Computed values

Crystal & Space group & Case & Theory & Remark & Result \\
\hline
orthorhombic PtSi & Pnma & (110) surface, 4.5 Å film & WC & doubtful & D(E) averaged from about 0.2 eV below to about 0.2 eV above EF 0.400 states/eV per atom \\
Y3Sc2 & - & (001)-cut slab, t_film ≈ 8 Å, surface ∥ parent {11-21}_hex & PBEsol & - & cell parameter a 5.994 Å; lattice parameter b 6.408 Å; average nearest-neighbor distance 3.163 Å; geometric thickness (center to center of the outermost atoms) 6.932 Å \\
silver tetracyanoborate (AgBC4N4) & P-43m, No. 215 & Zn substituting for N (Zn_N), substituted fraction x = 1/16 & LDA & - & total spin magnetic moment of the cell 1 Bohr magnetons; maximum local spin moment 1.416 Bohr magnetons \\
Sc2Mn2Ga2C & C2/m, No. 12 & (010)-oriented surface, t_film = 6.6 Å & r2SCAN & doubtful: the reference from which the result counts may be unsound & γ_surf 1.5 J m⁻² \\
BaCoNiP2 & - & (100)-cut slab, thickness ≈ 8 Å & rev-vdW-DF2 & doubtful & D(E) averaged from about 0.2 eV below to about 0.2 eV above EF 0.618 states/eV per atom \\
TiCo2Al3 & P4/mmm, No. 123 & - & r2SCAN & - & D(E) averaged from about 0.2 eV below to about 0.2 eV above EF 0.479 states/eV per atom \\
PbSnTe2 & R-3m & (11-20) surface, 11.2 Å film & PET-OMat-S (machine-learned potential) & - & γ_surf 0.3 J m⁻² \\
Hf6NiSe2 & P31m & neutral H interstitial, 27-atom cell, from the pure elements & r²SCAN+rVV10 & doubtful: it includes the strain energy of another functional's geometry & energy of formation -0.3 eV \\
IrBi2 & C2/m, No. 12 & (001)-oriented surface, t_film = 17.5 Å & MGGAC & - & vacuum work function 4.0 eV \\
HfSn2S2Se4 & C2/m, No. 12 & - & HLE17 & - & directionally averaged hole effective mass (harmonic mean) 0.458 m_e \\
VHfTaC3 & I4mm, No. 107 & - & SevenNet-l3i5 (machine-learned potential) & without LO-TO splitting & highest Γ-point phonon frequency 776 cm⁻¹ \\
V3Ru4Zn & R-3m, No. 166 & (11-20)-oriented surface, t_film = 8.4 Å & r2SCAN & - & vacuum work function 4.8 eV \\